gaseous LaHCl2, name: dichlorohydridolanthanum
functional: binary-encounter-Bethe (BEB) theory on G0W0 levels//ωB97X-D3(BJ)
remark: not checked against measurements
total cross section for ionization by electron impact at 10 eV: 0.0962 Å²
total cross section for ionization by electron impact at 12 eV: 0.794 Å²
total cross section for ionization by electron impact at 15 eV: 3.35 Å²
total cross section for ionization by electron impact at 20 eV: 6.67 Å²
total cross section for ionization by electron impact at 30 eV: 10.5 Å²
total cross section for ionization by electron impact at 50 eV: 13.3 Å²

gaseous GeH2(NH2)2, name: diaminogermane
functional: binary-encounter-Bethe (BEB) theory on G0W0 levels//ωB97X-D3(BJ)
remark: not checked against measurements
total cross section for ionization by electron impact at 10 eV: 0.0180 Å²
total cross section for ionization by electron impact at 12 eV: 0.505 Å²
total cross section for ionization by electron impact at 15 eV: 1.66 Å²
total cross section for ionization by electron impact at 20 eV: 3.88 Å²
total cross section for ionization by electron impact at 30 eV: 7.03 Å²
total cross section for ionization by electron impact at 50 eV: 9.48 Å²

gaseous WCl4, name: tungsten tetrachloride
functional: binary-encounter-Bethe (BEB) theory on G0W0 levels//ωB97X-D3(BJ)
remark: not checked against measurements
total cross section for ionization by electron impact at 10 eV: 0.249 Å²
total cross section for ionization by electron impact at 12 eV: 0.570 Å²
total cross section for ionization by electron impact at 15 eV: 2.73 Å²
total cross section for ionization by electron impact at 20 eV: 7.47 Å²
total cross section for ionization by electron impact at 30 eV: 13.4 Å²
total cross section for ionization by electron impact at 50 eV: 17.9 Å²

gaseous GeH2I, name: iodogermyl radical
functional: binary-encounter-Bethe (BEB) theory on G0W0 levels//ωB97X-D3(BJ)
remark: not checked against measurements
total cross section for ionization by electron impact at 10 eV: 0.217 Å²
total cross section for ionization by electron impact at 12 eV: 1.27 Å²
total cross section for ionization by electron impact at 15 eV: 3.30 Å²
total cross section for ionization by electron impact at 20 eV: 5.98 Å²
total cross section for ionization by electron impact at 30 eV: 9.02 Å²
total cross section for ionization by electron impact at 50 eV: 10.5 Å²

gaseous BMe2(CH2Ph), name: (benzyl)dimethylborane
functional: binary-encounter-Bethe (BEB) theory on G0W0 levels//ωB97X-D3(BJ)
remark: not checked against measurements
total cross section for ionization by electron impact at 10 eV: 0.422 Å²
total cross section for ionization by electron impact at 12 eV: 1.33 Å²
total cross section for ionization by electron impact at 15 eV: 3.99 Å²
total cross section for ionization by electron impact at 20 eV: 9.80 Å²
total cross section for ionization by electron impact at 30 eV: 18.1 Å²
total cross section for ionization by electron impact at 50 eV: 24.5 Å²

gaseous InHCl, name: chlorohydridoindium
functional: binary-encounter-Bethe (BEB) theory on G0W0 levels//ωB97X-D3(BJ)
remark: not checked against measurements
total cross section for ionization by electron impact at 10 eV: 0.189 Å²
total cross section for ionization by electron impact at 12 eV: 0.649 Å²
total cross section for ionization by electron impact at 15 eV: 2.04 Å²
total cross section for ionization by electron impact at 20 eV: 4.07 Å²
total cross section for ionization by electron impact at 30 eV: 6.47 Å²
total cross section for ionization by electron impact at 50 eV: 8.32 Å²

gaseous Mo(SiMe3)F5, name: pentafluoro(trimethylsilyl)molybdenum
functional: binary-encounter-Bethe (BEB) theory on G0W0 levels//ωB97X-D3(BJ)
remark: not checked against measurements
total cross section for ionization by electron impact at 10 eV: 0.0164 Å²
total cross section for ionization by electron impact at 12 eV: 0.227 Å²
total cross section for ionization by electron impact at 15 eV: 1.28 Å²
total cross section for ionization by electron impact at 20 eV: 5.62 Å²
total cross section for ionization by electron impact at 30 eV: 12.7 Å²
total cross section for ionization by electron impact at 50 eV: 19.4 Å²

gaseous Al(allyl)3, name: tris(allyl)aluminium
functional: binary-encounter-Bethe (BEB) theory on G0W0 levels//ωB97X-D3(BJ)
remark: not checked against measurements
total cross section for ionization by electron impact at 10 eV: 0.676 Å²
total cross section for ionization by electron impact at 12 eV: 1.98 Å²
total cross section for ionization by electron impact at 15 eV: 5.11 Å²
total cross section for ionization by electron impact at 20 eV: 11.4 Å²
total cross section for ionization by electron impact at 30 eV: 20.3 Å²
total cross section for ionization by electron impact at 50 eV: 27.0 Å²

gaseous TiOBr, name: bromooxotitanium
functional: binary-encounter-Bethe (BEB) theory on Hartree-Fock orbitals with an ωB97M-V threshold
remark: not checked against measurements; its ionization threshold is unsure
total cross section for ionization by electron impact at 10 eV: 0.0548 Å²
total cross section for ionization by electron impact at 12 eV: 0.435 Å²

gaseous SnI4, name: tin tetraiodide
functional: binary-encounter-Bethe (BEB) theory on G0W0 levels//ωB97X-D3(BJ)
remark: not checked against measurements
total cross section for ionization by electron impact at 10 eV: 0.0524 Å²
total cross section for ionization by electron impact at 12 eV: 2.86 Å²
total cross section for ionization by electron impact at 15 eV: 8.21 Å²
total cross section for ionization by electron impact at 20 eV: 14.9 Å²
total cross section for ionization by electron impact at 30 eV: 22.3 Å²
total cross section for ionization by electron impact at 50 eV: 25.8 Å²

gaseous Ni(acac)2, name: bis(acetylacetonato)nickel
functional: binary-encounter-Bethe (BEB) theory on G0W0 levels//ωB97X-D3(BJ)
remark: not checked against measurements; a ground state's spin is unsure; spin-contaminated
total cross section for ionization by electron impact at 10 eV: 0.539 Å²
total cross section for ionization by electron impact at 12 eV: 1.77 Å²
total cross section for ionization by electron impact at 15 eV: 4.59 Å²
total cross section for ionization by electron impact at 20 eV: 11.7 Å²
total cross section for ionization by electron impact at 30 eV: 22.5 Å²
total cross section for ionization by electron impact at 50 eV: 32.3 Å²

gaseous AlH2Ph, name: dihydrido(phenyl)aluminium
functional: binary-encounter-Bethe (BEB) theory on G0W0 levels//ωB97X-D3(BJ)
remark: not checked against measurements
total cross section for ionization by electron impact at 10 eV: 0.225 Å²
total cross section for ionization by electron impact at 12 eV: 1.22 Å²
total cross section for ionization by electron impact at 15 eV: 3.52 Å²
total cross section for ionization by electron impact at 20 eV: 7.74 Å²
total cross section for ionization by electron impact at 30 eV: 13.4 Å²
total cross section for ionization by electron impact at 50 eV: 17.6 Å²

gaseous Sn(OEt)4, name: tetraethoxotin
functional: binary-encounter-Bethe (BEB) theory on Hartree-Fock orbitals with an ωB97M-V threshold
remark: not checked against measurements
total cross section for ionization by electron impact at 10 eV: 0.0353 Å²
total cross section for ionization by electron impact at 12 eV: 0.469 Å²
total cross section for ionization by electron impact at 15 eV: 2.38 Å²
total cross section for ionization by electron impact at 20 eV: 8.26 Å²
total cross section for ionization by electron impact at 30 eV: 18.1 Å²
total cross section for ionization by electron impact at 50 eV: 27.1 Å²

gaseous PtBr4, name: platinum tetrabromide
functional: binary-encounter-Bethe (BEB) theory on G0W0 levels//ωB97X-D3(BJ)
remark: not checked against measurements; a ground state's spin is unsure
total cross section for ionization by electron impact at 10 eV: 0.0367 Å²
total cross section for ionization by electron impact at 12 eV: 1.52 Å²
total cross section for ionization by electron impact at 15 eV: 5.45 Å²
total cross section for ionization by electron impact at 20 eV: 11.4 Å²
total cross section for ionization by electron impact at 30 eV: 18.4 Å²
total cross section for ionization by electron impact at 50 eV: 23.2 Å²

gaseous LuOF, name: fluorooxolutetium
functional: binary-encounter-Bethe (BEB) theory on Hartree-Fock orbitals with an ωB97M-V threshold
remark: not checked against measurements
total cross section for ionization by electron impact at 10 eV: 0.0984 Å²
total cross section for ionization by electron impact at 12 eV: 0.607 Å²
total cross section for ionization by electron impact at 15 eV: 1.37 Å²
total cross section for ionization by electron impact at 20 eV: 2.71 Å²

gaseous LaH(OMe)2, name: hydridodimethoxolanthanum
functional: binary-encounter-Bethe (BEB) theory on G0W0 levels//ωB97X-D3(BJ)
remark: not checked against measurements
total cross section for ionization by electron impact at 10 eV: 0.541 Å²
total cross section for ionization by electron impact at 12 eV: 1.88 Å²
total cross section for ionization by electron impact at 15 eV: 3.78 Å²
total cross section for ionization by electron impact at 20 eV: 7.33 Å²
total cross section for ionization by electron impact at 30 eV: 12.0 Å²
total cross section for ionization by electron impact at 50 eV: 16.0 Å²

gaseous FeMe2, name: dimethyliron
functional: binary-encounter-Bethe (BEB) theory on Hartree-Fock orbitals with an ωB97M-V threshold
remark: not checked against measurements
total cross section for ionization by electron impact at 10 eV: 0.151 Å²
total cross section for ionization by electron impact at 12 eV: 0.578 Å²

gaseous Ti(NHtBu)(OMe)3, name: (tert-butylamido)trimethoxotitanium
functional: binary-encounter-Bethe (BEB) theory on Hartree-Fock orbitals with an ωB97M-V threshold
remark: not checked against measurements
total cross section for ionization by electron impact at 10 eV: 0.299 Å²
total cross section for ionization by electron impact at 12 eV: 0.663 Å²
total cross section for ionization by electron impact at 15 eV: 2.71 Å²
total cross section for ionization by electron impact at 20 eV: 8.30 Å²
total cross section for ionization by electron impact at 30 eV: 17.5 Å²
total cross section for ionization by electron impact at 50 eV: 25.9 Å²

gaseous VCl3(NEt2), name: trichloro(diethylamido)vanadium
functional: binary-encounter-Bethe (BEB) theory on Hartree-Fock orbitals with an ωB97M-V threshold
remark: not checked against measurements; its ionization threshold is unsure
total cross section for ionization by electron impact at 10 eV: 0.0941 Å²
total cross section for ionization by electron impact at 12 eV: 0.352 Å²
total cross section for ionization by electron impact at 15 eV: 2.45 Å²
total cross section for ionization by electron impact at 20 eV: 7.55 Å²
total cross section for ionization by electron impact at 30 eV: 15.2 Å²
total cross section for ionization by electron impact at 50 eV: 21.9 Å²

gaseous YI3, name: yttrium triiodide
functional: binary-encounter-Bethe (BEB) theory on G0W0 levels//ωB97X-D3(BJ)
remark: not checked against measurements
total cross section for ionization by electron impact at 10 eV: 0.0541 Å²
total cross section for ionization by electron impact at 12 eV: 2.69 Å²
total cross section for ionization by electron impact at 15 eV: 7.28 Å²
total cross section for ionization by electron impact at 20 eV: 12.6 Å²
total cross section for ionization by electron impact at 30 eV: 18.4 Å²
total cross section for ionization by electron impact at 50 eV: 21.2 Å²

gaseous InMe2(SMe), name: (methanethiolato)dimethylindium
functional: binary-encounter-Bethe (BEB) theory on G0W0 levels//ωB97X-D3(BJ)
remark: not checked against measurements
total cross section for ionization by electron impact at 10 eV: 0.486 Å²
total cross section for ionization by electron impact at 12 eV: 1.63 Å²
total cross section for ionization by electron impact at 15 eV: 3.81 Å²
total cross section for ionization by electron impact at 20 eV: 8.08 Å²
total cross section for ionization by electron impact at 30 eV: 13.8 Å²
total cross section for ionization by electron impact at 50 eV: 18.0 Å²

gaseous ZnH(OtBu), name: (tert-butoxo)hydridozinc
functional: binary-encounter-Bethe (BEB) theory on G0W0 levels//ωB97X-D3(BJ)
remark: not checked against measurements
total cross section for ionization by electron impact at 10 eV: 0.0343 Å²
total cross section for ionization by electron impact at 12 eV: 0.414 Å²
total cross section for ionization by electron impact at 15 eV: 1.96 Å²
total cross section for ionization by electron impact at 20 eV: 5.46 Å²
total cross section for ionization by electron impact at 30 eV: 10.6 Å²
total cross section for ionization by electron impact at 50 eV: 15.2 Å²

gaseous Hthd, name: 2,2,6,6-tetramethyl-3,5-heptanedione (enol)
functional: binary-encounter-Bethe (BEB) theory on G0W0 levels//ωB97X-D3(BJ)
remark: not checked against measurements
total cross section for ionization by electron impact at 10 eV: 0.198 Å²
total cross section for ionization by electron impact at 12 eV: 0.722 Å²
total cross section for ionization by electron impact at 15 eV: 3.46 Å²
total cross section for ionization by electron impact at 20 eV: 10.6 Å²
total cross section for ionization by electron impact at 30 eV: 21.3 Å²
total cross section for ionization by electron impact at 50 eV: 30.5 Å²

gaseous CClBr2I, name: dibromochloroiodomethane
functional: binary-encounter-Bethe (BEB) theory on G0W0 levels//ωB97X-D3(BJ)
remark: not checked against measurements
total cross section for ionization by electron impact at 10 eV: 0.0139 Å²
total cross section for ionization by electron impact at 12 eV: 1.24 Å²
total cross section for ionization by electron impact at 15 eV: 4.32 Å²
total cross section for ionization by electron impact at 20 eV: 9.08 Å²
total cross section for ionization by electron impact at 30 eV: 14.9 Å²
total cross section for ionization by electron impact at 50 eV: 18.8 Å²